First-principles data

According to HSE06, the (11-20) surface of Ti4CuGaN2 (space group P-6m2) (4.4 Å film) (remark: doubtful: it includes the strain energy of another functional's geometry) has a surface formation energy of 2.21 J/m^2.